DFT results

According to DFT (LDA), stannite Cu2HgGeS4 in I-42m (-2% biaxial strain in the (100) plane) has a strain energy per atom of 4.142 meV per atom and an average of the two in-plane principal stresses (tension taken as positive) of -1.764 GPa.
At the MACE-MPA-0 (machine-learned potential) level, MgCoIrSn in F-43m (+3% biaxial strain in the (110) plane, other dimensions held) shows a strain energy per atom of 24.81 meV per atom and an average of the two in-plane principal stresses (tension taken as positive) of 7.796 GPa.
According to MACE-MPA-0 (machine-learned potential), orthorhombic cesium lead tribromide (+1% strain applied along the [001] axis) has a strain energy per atom of 0.161 meV per atom and a uniaxial stress σ (positive in tension) of 0.133 GPa.
At the PET-OMat-S (machine-learned potential) level, Pt2Si3 in P63/mmc (+1% uniaxial strain along [11-20]) shows a strain energy per atom of 0.565 meV per atom and a uniaxial stress σ (positive in tension) of 1.070 GPa.
According to SevenNet-l3i5 (machine-learned potential), BaSr2Ti3O9 in P-3m1 (+1.6% equibiaxial strain in (0001)) has a strain energy per atom of 6.532 meV per atom and an average of the two in-plane principal stresses (tension taken as positive) of 5.143 GPa.
According to optPBE-vdW, SnGeSSe3 in P21/m (+1.5% equibiaxial strain in (100)) has a strain energy per atom of 4.085 meV per atom and an average of the two in-plane principal stresses (tension taken as positive) of 1.691 GPa.
At the PET-OMat-S (machine-learned potential) level, PtAgCuAl in Pmmm (under +2.25% shear between [010] and [100]) shows a strain energy per atom of 1.962 meV per atom and a shear component of the stress tensor of 1.878 GPa.
According to GFN1-xTB (tight binding), InGa2Al2P5 in I-4m2 (-3% equibiaxial strain in (001)) has a strain energy per atom of 13.18 meV per atom and an average of the two in-plane principal stresses (tension taken as positive) of -3.214 GPa.